DFT results

AM05 predicts that the (110) Al3Ni4Zn surface (P4/mmm, no. 123) (8.1 Å film) has a workfunction of 4.6 eV.
optPBE-vdW predicts that the (100) IrRh2Zn surface (I4/mmm, no. 139) (5.7 Å film) has a workfunction of 5.3 eV.
optB88-vdW gives the (110) AgAuZr2 surface (P4mm, no. 99) (7.4 Å film) a workfunction of 4.4 eV.
PBEsol predicts that the (11-20) surface of Cd2SnS2Se (P3m1) (5.9 Å film) has a workfunction of 4.5 eV.
PBEsol+D3(BJ) predicts that the (100) Ba4Bi2O surface (I4mm, no. 107) (7.8 Å film) has a workfunction of 1.8 eV.
r2SCAN+SOC gives the (110) Ir3Pt surface (P4/mmm, no. 123) (9.6 Å film) a workfunction of 5.6 eV.
PBEsol gives the (110) AgZn4 surface (I4/m, no. 87) (4.3 Å film) a workfunction of 4.3 eV.
vdW-DF3-opt2 gives a (110) film of Sc2HfGa (about 9 Å thick (on the ordered crystal's own axes), with Al for the outermost Ga) a workfunction of 4.0 eV.